Calculated properties

compound & space group & theory & net magnetic moment μ [Bohr magnetons per atom] & experiment \\
\hline
Ti$_2$MnNiSi$_2$ & Pmn2$_1$, orthorhombic & r2SCAN+rVV10 & 0.0 & - \\
NbV$_2$O$_6$ & Cc, monoclinic & r2SCAN+U & 0.3 & - \\
CsBaBi & F-43m, cubic & r2SCAN+rVV10 & 0.0 & - \\
ZrIrS4 & Pm & r2SCAN+rVV10 & 0.0 & - \\
InHfPSe$_6$ & P6$_3$22, hexagonal & r2SCAN+rVV10 & 0.0 & - \\
PdIn$_4$Bi$_3$Sb & P-43m, cubic & r2SCAN+rVV10 & 0.0 & - \\
Sc$_2$Pd$_5$Bi$_3$ & Pc, monoclinic & r2SCAN+rVV10 & 0.0 & - \\
NiPtF6 & Fm-3m & r2SCAN meta-GGA & 0.0 & NiPtF6 (LiSbF6 type, R-3): saturation moment per atom 0.136 μB (4.2 K, magnetization vs 1/H) \\
MnFe$_2$S$_4$ & Pmn2$_1$, orthorhombic & r2SCAN meta-GGA & 0.0 & - \\
LiCa2CuSeS2 & R-3m & r2SCAN meta-GGA & 0.0 & - \\
Ru$_2$SiO$_6$ & P-42$_1$m, tetragonal & r2SCAN meta-GGA & 0.0 & - \\
In$_3$NbS$_6$ & Cm, monoclinic & r2SCAN+rVV10 & 0.0 & - \\